Simulation summary

Q: What does HSE06 on r2SCAN geometries give for an O atom (bonded to 2 In and 2 Zn at 1.96 to 2.15 Å) in low-density amorphous InGaZnO$_4$ (5.53 g/cm³) (pristine, quenched model 6) (remark: such values missed their lab check; a learned potential made the glass; the sign means little, as η is near 1)?
A: The ¹⁷O NMR quadrupolar coupling parameter C_Q is -2.79 MHz.